DFT results

uncovered (110) face of tantalum, surface Ta atom (bonded to 10 Ta, and to 2 C of the adsorbate; 0.1 Å above the adsorbate-free surface's top heavy atom; one of 2 alike) beside intact adsorbed pyridine, θ = 0.81 nm⁻²
functional: r2SCAN ΔSCF on r2SCAN+rVV10 geometries
remark: its lab check passed, but had no case like this
BE(Ta 4f7/2) relative to the Fermi edge with single-line experimental calibration: 22.08 eV
Ta 4f7/2 binding energy shift relative to the substrate peak: 0.51 eV
initial-state contribution to the Ta 4f7/2 core-level shift relative to the substrate peak: 0.55 eV
final-state (screening) contribution to the Ta 4f7/2 binding energy shift from the substrate line: -0.04 eV